formula & case & functional & remark & result \\
\hline
bare Ta(110) & surface Ta atom (bonded to 10 Ta, and to Al of the adsorbate; level with the adsorbate-free surface's top heavy atom) beside reacted AlMe3 (split into C2H5Al (on Ta), H (on Ta) and CH3 (on Ta)), coverage 0.81 per nm² & PBEsol ΔSCF on r2SCAN+rVV10 geometries & its lab check passed, but had no case like this; other products may be lower & Ta 4f7/2 core-level binding energy (CLBE, Fermi-level reference, aligned to one measured peak) 21.67 eV; Ta 4f7/2 binding energy shift relative to the substrate peak 0.10 eV \\
bare θ-TaN(0001), ending in Ta & surface Ta atom (bonded to 3 N, and to 2 Cl of the adsorbate; level with the adsorbate-free surface's top heavy atom) beside reacted MoO2Cl2 (split into ClMo (on Ta), 2 × O (on Ta) and Cl (on Ta)), adsorption density 1.12 nm⁻² & RPBE ΔSCF on r2SCAN+rVV10 geometries & its lab check passed, but had no case like this; the surface is metastable, as it has a lower form; its calibration, in a metal, may not carry over; other products may be lower & Ta 4f7/2 core-level binding energy (CLBE, Fermi-level reference, aligned to one measured peak) 23.02 eV \\